Calculated properties

At the r²SCAN level, S$_4$TiW (space group #74) shows a ρ of 5.325 g/cc, an average nearest-neighbor distance ⟨d$_{NN}$⟩ of 2.415 Å, a lattice constant a of 6.657 Å, a lattice parameter b of 6.996 Å, a cell parameter along the c axis of 9.639 Å and an average distance from Ti to its 6 nearest neighbors of 2.430 Å.
According to GGA-PBE, Y3Ag3Pb2Si (space group P-62m) has a ρ of 8.129 g/cc, an average nearest-neighbor distance ⟨d$_{NN}$⟩ of 2.880 Å, a lattice constant a of 7.451 Å, a cell parameter along the c axis of 4.388 Å, an average distance from Pb to its 9 nearest neighbors of 3.092 Å and an average distance from Si to its 9 nearest neighbors of 2.845 Å.
According to GGA-PBEsol, ordered Zn$_{0.75}$Cd$_{0.25}$O (space group #215) has a ρ of 6.021 g/cc, an average nearest-neighbor distance ⟨d$_{NN}$⟩ of 2.008 Å, a lattice constant a of 4.684 Å, an average distance from Zn to its 4 nearest neighbors of 1.985 Å and an average distance from Cd to its 4 nearest neighbors of 2.171 Å.
At the GGA-PBE level, La$_6$LuO$_{12}$Y (space group #148) shows a ρ of 6.123 g/cc, an average nearest-neighbor distance ⟨d$_{NN}$⟩ of 2.303 Å, a lattice constant a of 10.11 Å, a cell parameter along the c axis of 11.85 Å, an average distance from Y to its 6 nearest neighbors of 2.275 Å and an average distance from Lu to its 6 nearest neighbors of 2.264 Å.
At the GGA-PBE level, CN$_5$Ta$_4$W$_2$ (space group #6) shows a ρ of 14.20 g/cc, an average nearest-neighbor distance ⟨d$_{NN}$⟩ of 2.073 Å, a lattice constant a of 5.199 Å, a lattice parameter b of 2.901 Å, a cell parameter along the c axis of 9.099 Å and a conventional unit cell angle β of 90.16 °.
According to GGA-PBE, AsSe$_3$Tl$_3$ (space group #160) has a ρ of 6.976 g/cc, an average nearest-neighbor distance ⟨d$_{NN}$⟩ of 2.756 Å, a lattice constant a of 10.26 Å and an average distance from Se to the nearest atom of 2.429 Å. When it is measured, the density is 7.83 g/cm³ and a = 9.8, c = 7.08 Å.
At the GGA-PBEsol level, TiSn3O8 (space group P3m1) shows a ρ of 2.661 g/cc, an average nearest-neighbor distance ⟨d$_{NN}$⟩ of 1.864 Å, a lattice constant a of 6.172 Å, a cell parameter along the c axis of 10.06 Å, an average distance from Ti to its 4 nearest neighbors of 1.803 Å and an average distance from Sn to its 4 nearest neighbors of 1.918 Å.
According to GGA-PBEsol, CaCu$_2$Zn$_3$ (space group #191) has a ρ of 6.331 g/cc, an average nearest-neighbor distance ⟨d$_{NN}$⟩ of 2.606 Å, a lattice constant a of 5.207 Å, a cell parameter along the c axis of 4.059 Å, an average distance from Zn to its 6 nearest neighbors of 2.551 Å and an average distance from Cu to its 6 nearest neighbors of 2.525 Å.
At the GGA-PBE level, CoIrNi$_2$Si$_4$Ti$_4$ (space group #6) shows a ρ of 6.857 g/cc, an average nearest-neighbor distance ⟨d$_{NN}$⟩ of 2.416 Å, a lattice constant a of 6.189 Å, a lattice parameter b of 3.711 Å, a cell parameter along the c axis of 7.090 Å and a conventional unit cell angle β of 90.33 °.
At the GGA-PBEsol level, GeSc2SeS3 (space group Imm2) shows a ρ of 3.892 g/cc, an average nearest-neighbor distance ⟨d$_{NN}$⟩ of 2.518 Å, a lattice constant a of 5.267 Å, a lattice parameter b of 5.275 Å, a cell parameter along the c axis of 10.37 Å and an average distance from S to its 4 nearest neighbors of 2.613 Å.
At the GGA-PBEsol level, ordered Hf$_{0.25}$Zr$_{0.25}$Ti$_{0.5}$O$_2$ (space group #6) shows a ρ of 3.721 g/cc, an average nearest-neighbor distance ⟨d$_{NN}$⟩ of 1.892 Å, a lattice constant a of 6.125 Å, a lattice parameter b of 3.851 Å, a cell parameter along the c axis of 9.337 Å and a conventional unit cell angle β of 90.02 °.
At the GGA-PBEsol level, AlAs$_6$B$_3$In$_2$ (space group #8) shows a ρ of 5.289 g/cc, an average nearest-neighbor distance ⟨d$_{NN}$⟩ of 2.196 Å, a lattice constant a of 12.57 Å, a lattice parameter b of 3.723 Å, a cell parameter along the c axis of 11.03 Å and a conventional unit cell angle β of 116.0 °.
At the GGA-PBE level, L12 AlTi$_3$ (space group #221) shows a ρ of 4.276 g/cc, an average nearest-neighbor distance ⟨d$_{NN}$⟩ of 2.861 Å, a lattice constant a of 4.046 Å, an average distance from Al to its 12 nearest neighbors of 2.861 Å and an average distance from Ti to its 12 nearest neighbors of 2.861 Å. In the lab, AlTi3 (α2, D0_19, P63/mmc) shows a density of 4.183 g/cm³.
According to GGA-PBE, ordered In$_{0.5}$GaAl$_{0.5}$O$_3$ (space group #8) has a ρ of 5.456 g/cc, an average nearest-neighbor distance ⟨d$_{NN}$⟩ of 1.902 Å, a lattice constant a of 12.59 Å, a lattice parameter b of 3.130 Å, a cell parameter along the c axis of 5.985 Å and a conventional unit cell angle β of 103.3 °.
At the DFT-LDA level, AgCo$_4$Cu$_3$ (space group #187) shows a ρ of 9.889 g/cc, an average nearest-neighbor distance ⟨d$_{NN}$⟩ of 2.444 Å, a lattice constant a of 4.971 Å, a cell parameter along the c axis of 4.192 Å, an average distance from Ag to its 12 nearest neighbors of 2.530 Å and an average distance from Cu to its 12 nearest neighbors of 2.508 Å.
At the GGA-PBE level, ordered Hg$_{0.5}$Zn$_{0.5}$Se$_{0.25}$S$_{0.25}$Te$_{0.5}$ (space group #6) shows a ρ of 6.426 g/cc, an average nearest-neighbor distance ⟨d$_{NN}$⟩ of 2.597 Å, a lattice constant a of 7.475 Å, a lattice parameter b of 4.323 Å, a cell parameter along the c axis of 14.58 Å and a conventional unit cell angle β of 99.92 °.
At the GGA-PBE level, ordered BTa$_{0.5}$Nb$_{0.5}$O$_4$ (space group #119) shows a ρ of 6.460 g/cc, an average nearest-neighbor distance ⟨d$_{NN}$⟩ of 1.577 Å, a lattice constant a of 6.281 Å, a cell parameter along the c axis of 5.519 Å, an average distance from Nb to its 8 nearest neighbors of 2.087 Å and an average distance from Ta to its 8 nearest neighbors of 2.086 Å.
According to GGA-PBE, C$_3$GeSn$_4$ (space group #215) has a ρ of 6.269 g/cc, an average nearest-neighbor distance ⟨d$_{NN}$⟩ of 2.300 Å, a lattice constant a of 5.367 Å, an average distance from C to its 4 nearest neighbors of 2.271 Å and an average distance from Ge to its 4 nearest neighbors of 2.502 Å.
According to GGA-PBEsol, Zr2CN (space group P4/mmm) has a ρ of 7.061 g/cc, an average nearest-neighbor distance ⟨d$_{NN}$⟩ of 2.304 Å, an average distance from N to its 6 nearest neighbors of 2.306 Å and an average distance from C to its 6 nearest neighbors of 2.306 Å.
At the GGA-PBE level, B$_6$Ta$_2$V (space group #166) shows a ρ of 9.970 g/cc, an average nearest-neighbor distance ⟨d$_{NN}$⟩ of 1.964 Å, a lattice constant a of 5.311 Å, a cell parameter along the c axis of 9.772 Å, an average distance from V to its 12 nearest neighbors of 2.401 Å and an average distance from Ta to its 12 nearest neighbors of 2.408 Å.
At the GGA-PBEsol level, GeHf$_2$O$_6$ (space group #21) shows a ρ of 4.473 g/cc, an average nearest-neighbor distance ⟨d$_{NN}$⟩ of 1.826 Å, a lattice constant a of 5.993 Å, a lattice parameter b of 10.05 Å, a cell parameter along the c axis of 6.480 Å and an average distance from Hf to its 4 nearest neighbors of 1.930 Å.
At the GGA-PBEsol level, ordered Al$_{0.75}$Ga$_{0.25}$P$_{0.75}$As$_{0.25}$ (space group #38) shows a ρ of 3.144 g/cc, an average nearest-neighbor distance ⟨d$_{NN}$⟩ of 2.377 Å, a lattice constant a of 3.905 Å, a lattice parameter b of 7.808 Å, a cell parameter along the c axis of 11.04 Å and an average distance from Ga to its 4 nearest neighbors of 2.393 Å.
At the GGA-PBE level, C$_5$HfMo$_2$Nb$_2$ (space group #44) shows a ρ of 9.211 g/cc, an average nearest-neighbor distance ⟨d$_{NN}$⟩ of 2.215 Å, a lattice constant a of 3.144 Å, a lattice parameter b of 4.466 Å, a cell parameter along the c axis of 15.82 Å and an average distance from Mo to its 6 nearest neighbors of 2.225 Å.
According to GGA-PBE, ordered Sn$_{0.5}$Si$_{0.5}$HfO$_4$ (space group #47) has a ρ of 7.521 g/cc, an average nearest-neighbor distance ⟨d$_{NN}$⟩ of 1.982 Å, a lattice constant a of 3.107 Å, a lattice parameter b of 6.650 Å, a cell parameter along the c axis of 6.752 Å and an average distance from Hf to its 6 nearest neighbors of 2.067 Å.
At the GGA-PBE level, Pd5PtGa2 (space group I4/mmm) shows a ρ of 11.89 g/cc, an average nearest-neighbor distance ⟨d$_{NN}$⟩ of 2.771 Å, a lattice constant a of 5.542 Å, a cell parameter along the c axis of 7.878 Å, an average distance from Pt to its 12 nearest neighbors of 2.776 Å and an average distance from Pd to its 12 nearest neighbors of 2.776 Å.
At the GGA-PBEsol level, Co$_4$IrNi$_2$PtSi$_8$ (space group #8) shows a ρ of 8.128 g/cc, an average nearest-neighbor distance ⟨d$_{NN}$⟩ of 2.280 Å, a lattice constant a of 10.40 Å, a lattice parameter b of 6.501 Å, a cell parameter along the c axis of 7.786 Å and a conventional unit cell angle β of 131.5 °.
At the GGA-PBEsol level, AlIn$_2$N$_4$Y (space group #8) shows a ρ of 6.978 g/cc, an average nearest-neighbor distance ⟨d$_{NN}$⟩ of 2.256 Å and an average distance from In to its 6 nearest neighbors of 2.320 Å.
According to GGA-PBE, Al4AsP3O16 (space group I-4) has a ρ of 2.267 g/cc, an average nearest-neighbor distance ⟨d$_{NN}$⟩ of 1.614 Å, a lattice constant a of 7.199 Å, a cell parameter along the c axis of 15.03 Å, an average distance from As to its 4 nearest neighbors of 1.712 Å and an average distance from P to its 4 nearest neighbors of 1.543 Å.
According to GGA-PBE, ordered In$_{0.6}$Al$_{0.2}$Ga$_{0.2}$As$_{0.2}$Sb$_{0.8}$ (space group #8) has a ρ of 5.159 g/cc, an average nearest-neighbor distance ⟨d$_{NN}$⟩ of 2.687 Å, a lattice constant a of 14.97 Å, a lattice parameter b of 4.507 Å, a cell parameter along the c axis of 11.04 Å and a conventional unit cell angle β of 119.9 °.
According to PBE+D3(BJ), Bi4SbAs3Se6Te6 (space group Pm) has a ρ of 7.163 g/cc, an average nearest-neighbor distance ⟨d$_{NN}$⟩ of 2.890 Å, a lattice constant a of 7.142 Å, a lattice parameter b of 4.122 Å, a cell parameter along the c axis of 19.22 Å and a conventional unit cell angle β of 97.14 °.
According to GGA-PBE, ordered AgBr$_{0.75}$Cl$_{0.25}$ (space group #221) has a ρ of 6.059 g/cc, an average nearest-neighbor distance ⟨d$_{NN}$⟩ of 2.893 Å, a lattice constant a of 5.785 Å, an average distance from Br to its 6 nearest neighbors of 2.893 Å and an average distance from Cl to its 6 nearest neighbors of 2.893 Å.
According to GGA-PBEsol, ordered Zn$_{0.25}$Cd$_{0.75}$Te (space group #215) has a ρ of 5.876 g/cc, an average nearest-neighbor distance ⟨d$_{NN}$⟩ of 2.701 Å, a lattice constant a of 6.366 Å, an average distance from Cd to its 4 nearest neighbors of 2.796 Å and an average distance from Zn to its 4 nearest neighbors of 2.645 Å.